| Formula | Space group | Case | Method | Work function Φ [eV] |
|---|---|---|---|---|
| Sr3Ru4Ga4 intermetallic | I-43m, No. 217 | (2 1 1) face, outermost layer Ga, subsurface 2 Ga | r²SCAN | 3.59 |